DFT results

| formula | space group | system | method | remark | result |
|---|---|---|---|---|---|
| solid Lu(C10H10F7O2)3(phen) (C10H10F7O2 has SMILES CC(C)(C)C(=O)C=C([O-])C(F)(F)C(F)(F)C(F)(F)F) | - | molecular crystal, sp. gr. P21/c, Z(primitive) = 4, assumed isotypic with the Dy analogue | rev-vdW-DF2 | - | mass density 1.778 g/cm³; lattice parameter along the unique axis 19.830 Å |
| solid Mg2(C8H11N2)2(tBu)2 (C8H11N2 has SMILES CC(C)N=Cc1ccc[n-]1) | - | P-1 molecular crystal with 1 formula unit in the primitive unit cell | rev-vdW-DF2 | - | mass density 1.132 g/cm³; lowest non-acoustic phonon frequency at the Gamma point 45 1/cm |
| P21/c Hf$_{0.5}$Zr$_{0.5}$O$_{2}$ with 6.25% of the cations replaced by Zn and 6.25% by W | - | fully relaxed Hf$_{14}$Zr$_{14}$Zn$_{2}$W$_{2}$O$_{64}$ supercell, one special quasi-random structure | r2SCAN+rVV10 | - | ρ 8.015 g/cm³; effective infrared-active mode frequency 335 1/cm |
| solid Ta(C15H28N3)2(C3H9NSi)(NMe2) (C15H28N3 has SMILES CN(C)C(=NC1CCCCC1)[N-]C1CCCCC1, C3H9NSi has SMILES C[Si](C)(C)[N-2]) | - | molecular crystal, space group P21/c, Z = 4 in the primitive cell | rev-vdW-DF2 | - | mass density 1.384 g/cm³; lattice parameter along the unique axis 23.746 Å |
| Pca2₁ HfO$_{2}$ with La on 12.5% and Mo on 6.25% of the cation sites | - | fully relaxed Hf$_{26}$La$_{4}$Mo$_{2}$O$_{64}$ supercell, one special quasi-random structure | r2SCAN+rVV10 | - | ρ 9.556 g/cm³; effective infrared-active mode frequency 274 1/cm |
| copper dialuminide | I4/mcm | Ti randomly substituted for Al, 6.2 defects per 100 lattice sites, i.e. 9% of the Al sublattice | PBEsol | - | mass density 4.66 g/cm³; relative volume difference from the pristine crystal with the same number of sites (uncertain by 0.5 percentage points or more) -0.4 % |
| rhodium | Fm-3m | Pt randomly substituted for Rh, concentration of 25.0 per 100 host sites | PBEsol | - | mass density 15.1 g/cm³; relative volume difference from the pristine crystal with the same number of sites (uncertain by 0.5 percentage points or more) 3.0 % |
| ZrO$_{2}$ in the tetragonal P42/nmc phase with 6.25% zinc and 6.25% molybdenum substitution on the cation sublattice | - | fully relaxed Zr$_{28}$Zn$_{2}$Mo$_{2}$O$_{64}$ supercell, one special quasi-random structure | r2SCAN+rVV10 | the tetragonal cell is distorted, and is tetragonal only on average | ρ 6.003 g/cm³ |
| Ni$_{48}$Al$_{12}$C$_{40}$ with an amorphous structure | - | from a melt-quench simulation | PBEsol | some light atoms bonded to each other; not fully relaxed; a learned potential made the glass | ρ 6.08 g/cm³ |
| titanium disilicide | Fddd | Ag randomly substituted for Ti, 6.2 defects per 100 lattice sites, i.e. 19% of the Ti sublattice | PBEsol | - | mass density 4.53 g/cm³; relative volume difference from the pristine crystal with the same number of sites (uncertain by 0.5 percentage points or more) 2.2 % |
| N-doped m-Hf$_{0.5}$Zr$_{0.5}$O$_{2}$ (P21/c), 3.12% of anion sites substituted, with 1.56% compensating O vacancies | - | epitaxially strained to the (001) plane of the polar phase at -2% biaxial strain, in its own lowest-energy orientation, single Hf$_{16}$Zr$_{16}$O$_{61}$N$_{2}$ SQS | r2SCAN+rVV10 | - | ρ 8.179 g/cm³; effective infrared-active mode frequency 369 1/cm |
| lanthanum–scandium co-doped tetragonal ZrO$_{2}$ (P42/nmc), on 6.25% and 6.25% of cation sites respectively, with 3.12% of O sites vacant as compensation | - | fully relaxed Zr$_{28}$La$_{2}$Sc$_{2}$O$_{62}$ supercell, one special quasi-random structure | r2SCAN+rVV10 | the tetragonal cell is distorted, and is tetragonal only on average | ρ 5.976 g/cm³ |
| solid Mg2(hmds)2(C4H9)2 (C4H9 has SMILES [CH2-]CCC) | - | molecular crystal, space group C2/c, Z = 2 in the primitive cell | rev-vdW-DF2 | - | mass density 1.066 g/cm³; lattice parameter along the unique axis 10.993 Å |
| tungsten | Im-3m | Mg randomly substituted for W, concentration of 3.0 per 100 host sites | PBEsol | - | mass density 19.1 g/cm³; relative volume difference from the pristine crystal with the same number of sites (uncertain by 0.5 percentage points or more) 0.1 % |
| iridium | Fm-3m | Nb randomly substituted for Ir, concentration of 5.8 per 100 host sites | PBEsol | - | mass density 21.7 g/cm³; relative volume difference from the pristine crystal with the same number of sites (uncertain by 0.5 percentage points or more) 1.2 % |
| solid Ti(C9H19O4Si2)2(OSiMe3)2 (C9H19O4Si2 has SMILES C[Si](C)(C)OC(=O)C=C([O-])O[Si](C)(C)C) | - | molecular crystal, sp. gr. C2/c, Z(primitive) = 2, assumed isotypic with the Zr analogue | rev-vdW-DF2 | - | mass density 1.110 g/cm³; lattice parameter along the unique axis 11.712 Å |
| polar orthorhombic (Pca21) Hf0.5Zr0.5O2 with Si on 3.12% of the cation sites and Ce on 3.12% of the cation sites | - | stress-free, one quasi-random Hf15Zr15SiCeO64 cell | r2SCAN+rVV10 | - | ρ 8.103 g/cm³; effective infrared-active mode frequency 305 1/cm |
| solid Al2(C6H15OSi)4H2 (C6H15OSi has SMILES CC(C)(C)[Si](C)(C)[O-]) | - | molecular crystal, space group Pbcn, 4 formula units per primitive cell | rev-vdW-DF2 | - | mass density 1.066 g/cm³; shortest lattice parameter 10.273 Å; length of the second-longest crystallographic axis 15.940 Å; largest lattice constant 22.120 Å |
| scandium trialuminide | Pm-3m | W randomly substituted for Al, 5.8 defects per 100 lattice sites, i.e. 8% of the Al sublattice | PBEsol | - | mass density 3.97 g/cm³; relative volume difference from the pristine crystal with the same number of sites (uncertain by 0.5 percentage points or more) 0.1 % |
| solid Ru(C16H20) (C16H20 has SMILES CC(C)(c1ccc[cH-]1)C(C)(C)c1ccc[cH-]1) | - | molecular crystal, space group P21/c, Z = 12 in the primitive cell | rev-vdW-DF2 | - | mass density 1.651 g/cm³; lattice parameter along the unique axis 32.628 Å |
| solid Lu(C13H28N3)3 (C13H28N3 has SMILES CC(C)N=C([N-]C(C)C)N(C(C)C)C(C)C) | - | molecular crystal, sp. gr. P21/c, Z(primitive) = 4, assumed isotypic with the Ce analogue | rev-vdW-DF2 | - | mass density 1.269 g/cm³; lattice parameter along the unique axis 19.649 Å |
| Ni$_{60}$Al$_{15}$C$_{25}$ with an amorphous structure | - | melt-quenched, spin-polarised run started ferromagnetic | PBEsol | some light atoms bonded to each other; a learned potential made the glass | ρ 6.99 g/cm³ |
| tantalum | Im-3m | Rh randomly substituted for Ta, concentration of 12.0 per 100 host sites | PBEsol | - | mass density 16.8 g/cm³; relative volume difference from the pristine crystal with the same number of sites (uncertain by 0.5 percentage points or more) -3.3 % |
| nickel monoaluminide | Pm-3m | Rh randomly substituted for Ni, 2.8 defects per 100 lattice sites, i.e. 6% of the Ni sublattice | PBEsol | - | mass density 6.19 g/cm³; relative volume difference from the pristine crystal with the same number of sites (uncertain by 0.5 percentage points or more) 1.3 % |